Calculated properties

W(110), with half a layer of O in threefold hollows (2×1), after adsorbing 7.1 F per nm², reaction F(g) → F(surface), 1.13 nm² cell
functional: r2SCAN+rVV10
remark: this method missed its lab check; a rebuilt layer, which a real surface needn't reach
mean energy of reaction for building up this coverage from zero: -4.80 eV

iridium (111) surface, bare before adsorption, with 7.9 × 10¹⁴ O atoms/cm² adsorbed, reaction O(g) → O(surface), 0.76 nm² cell
functional: r2SCAN+rVV10
remark: this method missed its lab check
mean energy of reaction for building up this coverage from zero: -4.63 eV

initially unpassivated 4H-SiC(11-20) with 3.7 nm⁻² adsorbed H, reaction 1/2 H2(g) → H(surface), 1.07 nm² cell
functional: r2SCAN+rVV10
remark: this method missed its lab check on metals
mean energy of reaction for building up this coverage from zero: -1.28 eV
ΔE_r averaged over the coverage interval starting at 1.9 nm⁻² and ending at this coverage: -1.30 eV

GaN(10-10):F,H (one F per top Ga, one H per top N) with 4.1 N nm⁻² each swapped for 3 F, reaction N(surface) + 3/2 F2(g) → 3 F(surface) + 1/2 N2(g), 0.99 nm² cell
functional: r2SCAN+rVV10
remark: not checked against measurements
mean energy of reaction for building up this coverage from zero: -9.22 eV

Ge(100)-(2×1), with one OH and one H on each dimer, and every OH on the same side of the row, after replacing 2.3 OH per nm² by F, reaction OH(surface) + 1/2 F2(g) → F(surface) + 1/2 O2(g) + 1/2 H2(g), 1.28 nm² cell
functional: rev-vdW-DF2//r2SCAN+rVV10
remark: r2SCAN+rVV10 missed its lab check on metals
mean energy of reaction for building up this coverage from zero: -0.55 eV

initially bare Si(111), with adatoms and rest atoms (2×2), after adsorbing 7.8 I per nm², reaction I(g) → I(surface), 1.53 nm² cell
functional: rev-vdW-DF2//r2SCAN+rVV10
remark: r2SCAN+rVV10 missed its lab check on metals; a rebuilt layer, which a real surface needn't reach
mean energy of reaction for building up this coverage from zero: -2.67 eV

initially bare Nb(110), after adsorbing 13.0 S per nm², reaction H2S(g) → S(surface) + H2(g), 0.92 nm² cell
functional: RPBE//r2SCAN+rVV10
remark: r2SCAN+rVV10 missed its lab check; a rebuilt layer, which a real surface needn't reach
mean energy of reaction for building up this coverage from zero: -1.99 eV

pristine rutile GeO2(110) after substitution of 2 Br for each of 0.9 O/nm², reaction O(surface) + 2 HBr(g) → 2 Br(surface) + H2O(g), 1.07 nm² cell
functional: rev-vdW-DF2//r2SCAN+rVV10
remark: not checked against measurements; sensitive to the slab's thickness
mean energy of reaction for building up this coverage from zero: -1.16 eV

diamond(111), with one H on each top C atom, after adsorbing 1.1 O per nm², reaction H2O(g) → O(surface) + H2(g), 0.88 nm² cell
functional: RPA@PBEsol//r2SCAN+rVV10
remark: r2SCAN+rVV10 missed its lab check on metals
mean energy of reaction for building up this coverage from zero: 0.88 eV

hydroxylated monoclinic ZrO2(001), with 7.5 bridging OH per nm², after replacing 5.6 OH per nm² by Cl, reaction OH(surface) + HCl(g) → Cl(surface) + H2O(g), 1.07 nm² cell
functional: HSE06//r2SCAN+rVV10
remark: not checked against measurements
mean energy of reaction for building up this coverage from zero: 0.08 eV
ΔE_r averaged over the coverage interval starting at 3.7 nm⁻² and ending at this coverage: 0.31 eV